Calculated properties

- orthorhombic TiSi₂ in Cmcm, #63, Pᵢ, most stable, P replaces an Si atom and kicks it out, 2 Si and 6 Ti around P, host Si displaced off lattice sites, μ_P from PH₃ decomposing to give off H₂: r2SCAN meta-GGA (remark: not checked against measurements; the lowest interstitial has a host atom off its site, which may take a high barrier to reach; in the undisturbed crystal it would dissolve less, bind to vacancies more strongly and perhaps move faster) solution energy (without zero-point energy) 4.46 eV, solution energy (with zero-point energy) 4.28 eV
- Ni atom inserted into amorphous MgAl₂O₄, net charge +1, Fermi energy at midgap, cell average over ground-state sites: HSE06 on r²SCAN geometries (remark: not checked against measurements; a learned potential made the glass) solution energy (against a free Ni atom) -2.80 eV
- MoP in P-6m2, Ca on Mo's site, rich limits set by the pure elements or spontaneous vacancies, ignoring other compounds: optB86b-vdW on r²SCAN geometries (remark: not checked against measurements) solution energy (Mo-rich, Ca from bulk Ca) 1.35 eV, solution energy (P-rich, Ca from bulk Ca) -0.02 eV
- hexagonal NbSi₂ in P6₂22, #180, Ge(Nb), chemical potentials bounded by the elemental phases or spontaneous vacancy formation, competing compounds not considered: RPBE on r²SCAN geometries (remark: not checked against measurements) solution energy (Nb-rich, Ge from bulk Ge) 4.74 eV, solution energy (Si-rich, Ge from bulk Ge) 3.16 eV
- hexagonal Ru in P6₃/mmc, #194, Sᵢ, most favorable position, S 6-fold coordinated by Ru, with respect to S in gaseous S₂: PBEsol on rescaled r²SCAN geometries (remark: not checked against measurements; the small cell strains the interstitial, raising its energy) solution energy (without zero-point energy) 3.13 eV, solution energy (with zero-point energy from r2SCAN) 3.20 eV
- trigonal V₂N in P3̄1m, #162, Ti(V), chemical potentials bounded by the elemental phases or spontaneous vacancy formation, competing compounds not considered: optB86b-vdW on r²SCAN geometries (remark: not checked against measurements) solution energy (V-rich, Ti from bulk Ti) -0.56 eV, solution energy (N-rich, Ti from bulk Ti) -2.20 eV
- interstitial Ni atom in fluorinated silicate glass (SiOF) containing 7% F, for q = 0, averaged over cells with only the lowest-energy site of each counted: r2SCAN meta-GGA (remark: not checked against measurements; the glass is a bond-switching model) solution energy (against bulk Ni) 3.45 eV, solution energy (against a free Ni atom) -1.14 eV
- an extra Ru atom in amorphous TiSi2O6, charge +3, Fermi level at mid-gap, mean over cells' lowest sites: r2SCAN meta-GGA (remark: not checked against measurements; a learned potential made the glass) solution energy (against bulk Ru) 3.18 eV, solution energy (against a free Ru atom) -3.10 eV